DFT results

Rh2LiSi2 (No. 127) | PBEsol | average volume per atom: 13.3 Å³/atom
Na3Sr3AsSb2 (No. 189), at 3 GPa | HSE06 | average volume per atom: 28.2 Å³/atom
Cd2SnSiAs4 (I-42m) | LDA | average volume per atom: 25.2 Å³/atom
TaNiGe (No. 189) | PET-OMat-S (machine-learned potential) | average volume per atom: 14.4 Å³/atom
NbMn4Mg (No. 216) | r2SCAN | average volume per atom: 16.8 Å³/atom
Ga3BP4 (No. 160) | rVV10 | average volume per atom: 18.8 Å³/atom
AlClI2 (P1) | vdW-DF3-opt1 | average volume per atom: 31.3 Å³/atom
InGaAl3Sb5 (No. 44) | PET-OMat-S (machine-learned potential) | average volume per atom: 31.4 Å³/atom